Calculated properties

| Compound | Space group | Method | Result |
|---|---|---|---|
| BaMg<sub>6</sub>Tl<sub>2</sub> | P4/mmm, #123 | r2SCAN meta-GGA | imaginary part of the dielectric constant due to interband transitions at 0.5 eV 65; imaginary part of the dielectric constant due to interband transitions at 0.75 eV 46; imaginary part of the dielectric constant due to interband transitions at 1 eV 31; imaginary part of the dielectric constant due to interband transitions at 1.25 eV 45; imaginary part of the dielectric constant due to interband transitions at 1.5 eV 29; imaginary part of the dielectric constant due to interband transitions at 2 eV 18 |
| BaPd6Ge4 | P-6m2 | r2SCAN meta-GGA | imaginary part of the dielectric constant due to interband transitions at 0.5 eV 64; imaginary part of the dielectric constant due to interband transitions at 0.75 eV 56; imaginary part of the dielectric constant due to interband transitions at 1 eV 47; imaginary part of the dielectric constant due to interband transitions at 1.25 eV 29; imaginary part of the dielectric constant due to interband transitions at 1.5 eV 17; imaginary part of the dielectric constant due to interband transitions at 2 eV 14 |
| AuPb2 | I4/mcm | r2SCAN meta-GGA | imaginary part of the dielectric constant due to interband transitions at 0.5 eV 58; imaginary part of the dielectric constant due to interband transitions at 0.75 eV 59; imaginary part of the dielectric constant due to interband transitions at 1 eV 55; imaginary part of the dielectric constant due to interband transitions at 1.25 eV 47; imaginary part of the dielectric constant due to interband transitions at 1.5 eV 39; imaginary part of the dielectric constant due to interband transitions at 2 eV 30 |
| In15Bi4Sb | P4/mmm | r2SCAN+rVV10 | imaginary part of the dielectric constant due to interband transitions at 3 eV 11; imaginary part of the dielectric constant due to interband transitions at 5 eV 1.9 |
| YCo<sub>4</sub>Zn | F-43m, #216 | r2SCAN meta-GGA | imaginary part of the dielectric constant due to interband transitions at 3 eV 11; imaginary part of the dielectric constant due to interband transitions at 5 eV 8.1 |
| HfCuB | Cmcm, #63 | r2SCAN meta-GGA | imaginary part of the dielectric constant due to interband transitions at 0.5 eV 13; imaginary part of the dielectric constant due to interband transitions at 0.75 eV 12; imaginary part of the dielectric constant due to interband transitions at 1 eV 12; imaginary part of the dielectric constant due to interband transitions at 1.25 eV 12; imaginary part of the dielectric constant due to interband transitions at 1.5 eV 19; imaginary part of the dielectric constant due to interband transitions at 2 eV 19 |
| Mg<sub>6</sub>Pt<sub>5</sub>Au | Cmmm, #65 | r2SCAN meta-GGA | imaginary part of the dielectric constant due to interband transitions at 3 eV 9.5; imaginary part of the dielectric constant due to interband transitions at 5 eV 4.6 |
| Y<sub>2</sub>Zn<sub>5</sub>In | Cmcm, #63 | r2SCAN meta-GGA | imaginary part of the dielectric constant due to interband transitions at 0.5 eV 99; imaginary part of the dielectric constant due to interband transitions at 0.75 eV 51; imaginary part of the dielectric constant due to interband transitions at 1 eV 30; imaginary part of the dielectric constant due to interband transitions at 1.25 eV 28; imaginary part of the dielectric constant due to interband transitions at 1.5 eV 25; imaginary part of the dielectric constant due to interband transitions at 2 eV 15 |
| BaPdZn<sub>11</sub> | C2/m, #12 | r2SCAN meta-GGA | imaginary part of the dielectric constant due to interband transitions at 3 eV 11; imaginary part of the dielectric constant due to interband transitions at 5 eV 4.1 |
| YbAu | Pnma | r2SCAN meta-GGA | imaginary part of the dielectric constant due to interband transitions at 0.5 eV 86; imaginary part of the dielectric constant due to interband transitions at 0.75 eV 68; imaginary part of the dielectric constant due to interband transitions at 1 eV 38; imaginary part of the dielectric constant due to interband transitions at 1.25 eV 31; imaginary part of the dielectric constant due to interband transitions at 1.5 eV 26; imaginary part of the dielectric constant due to interband transitions at 2 eV 11 |
| IrPt<sub>3</sub>Ge<sub>4</sub> | Pm, #6 | r2SCAN meta-GGA | imaginary part of the dielectric constant due to interband transitions at 3 eV 18; imaginary part of the dielectric constant due to interband transitions at 5 eV 12 |
| Mg6Ga8Al | R-3 | r2SCAN meta-GGA | imaginary part of the dielectric constant due to interband transitions at 3 eV 9.9; imaginary part of the dielectric constant due to interband transitions at 5 eV 2.6 |
| Sc2Rh12Si7 | P-3 | r2SCAN meta-GGA | imaginary part of the dielectric constant due to interband transitions at 0.5 eV 60; imaginary part of the dielectric constant due to interband transitions at 0.75 eV 53; imaginary part of the dielectric constant due to interband transitions at 1 eV 49; imaginary part of the dielectric constant due to interband transitions at 1.25 eV 39; imaginary part of the dielectric constant due to interband transitions at 1.5 eV 34; imaginary part of the dielectric constant due to interband transitions at 2 eV 24 |
| SrRh6GeSb3 | P-6m2 | r2SCAN meta-GGA | imaginary part of the dielectric constant due to interband transitions at 0.5 eV 31; imaginary part of the dielectric constant due to interband transitions at 0.75 eV 29; imaginary part of the dielectric constant due to interband transitions at 1 eV 19; imaginary part of the dielectric constant due to interband transitions at 1.25 eV 26; imaginary part of the dielectric constant due to interband transitions at 1.5 eV 26; imaginary part of the dielectric constant due to interband transitions at 2 eV 19 |
| Nb<sub>14</sub>InSn | Cmmm, #65 | r2SCAN meta-GGA | imaginary part of the dielectric constant due to interband transitions at 3 eV 17; imaginary part of the dielectric constant due to interband transitions at 5 eV 14 |
| Ta<sub>3</sub>AlC | Cmcm, #63 | r2SCAN meta-GGA | imaginary part of the dielectric constant due to interband transitions at 0.5 eV 42; imaginary part of the dielectric constant due to interband transitions at 0.75 eV 35; imaginary part of the dielectric constant due to interband transitions at 1 eV 31; imaginary part of the dielectric constant due to interband transitions at 1.25 eV 28; imaginary part of the dielectric constant due to interband transitions at 1.5 eV 28; imaginary part of the dielectric constant due to interband transitions at 2 eV 21 |
| YNiRuGa<sub>2</sub> | I-4m2, #119 | r2SCAN meta-GGA | imaginary part of the dielectric constant due to interband transitions at 3 eV 9.5; imaginary part of the dielectric constant due to interband transitions at 5 eV 6.1 |
| BaNdMn<sub>2</sub>O<sub>5</sub> | P4/mmm, #123 | r2SCAN+U | imaginary part of the dielectric constant due to interband transitions at 0.5 eV 0.00; imaginary part of the dielectric constant due to interband transitions at 0.75 eV 0.00; imaginary part of the dielectric constant due to interband transitions at 1 eV 0.00; imaginary part of the dielectric constant due to interband transitions at 1.25 eV 0.23; imaginary part of the dielectric constant due to interband transitions at 1.5 eV 0.23; imaginary part of the dielectric constant due to interband transitions at 2 eV 0.10 |
| Ti<sub>3</sub>Zn | Pm-3n, #223 | r2SCAN meta-GGA | imaginary part of the dielectric constant due to interband transitions at 3 eV 10; imaginary part of the dielectric constant due to interband transitions at 5 eV 9.6 |
| Sr<sub>2</sub>GaSnBi | Pmmn, #59 | r2SCAN+rVV10 | imaginary part of the dielectric constant due to interband transitions at 0.5 eV 3.6; imaginary part of the dielectric constant due to interband transitions at 0.75 eV 22; imaginary part of the dielectric constant due to interband transitions at 1 eV 16; imaginary part of the dielectric constant due to interband transitions at 1.25 eV 10; imaginary part of the dielectric constant due to interband transitions at 1.5 eV 12; imaginary part of the dielectric constant due to interband transitions at 2 eV 17 |
| Mg4ZnIn5 | P4/mmm | r2SCAN meta-GGA | imaginary part of the dielectric constant due to interband transitions at 0.5 eV 117; imaginary part of the dielectric constant due to interband transitions at 0.75 eV 39; imaginary part of the dielectric constant due to interband transitions at 1 eV 39; imaginary part of the dielectric constant due to interband transitions at 1.25 eV 36; imaginary part of the dielectric constant due to interband transitions at 1.5 eV 28; imaginary part of the dielectric constant due to interband transitions at 2 eV 25 |
| Rh<sub>2</sub>MnGe | P4/mmm, #123 | r2SCAN meta-GGA | imaginary part of the dielectric constant due to interband transitions at 3 eV 18; imaginary part of the dielectric constant due to interband transitions at 5 eV 11 |
| CuAgGa<sub>4</sub> | P4/mmm, #123 | r2SCAN meta-GGA | imaginary part of the dielectric constant due to interband transitions at 3 eV 9.0; imaginary part of the dielectric constant due to interband transitions at 5 eV 3.6 |
| Hf3Rh2Zn3 | P-62m | r2SCAN meta-GGA | imaginary part of the dielectric constant due to interband transitions at 3 eV 14; imaginary part of the dielectric constant due to interband transitions at 5 eV 9.0 |